Within GGA-PBEsol, a nanosheet of Al4InGaTe3Se3 is found to have a ΔE_mix vs. isostructural 2D In5GaTe3Se3 and 2D Al5GaTe3Se3 of -4.924 meV/atom. A sheet of AlIn4GaTe3Se3 was studied in LDA (remark: doubtful: it includes the strain energy of another functional's geometry), where its ΔE_mix vs. isostructural 2D In5GaTe3Se3 and 2D Al5GaTe3Se3 equals -1.478 meV/atom.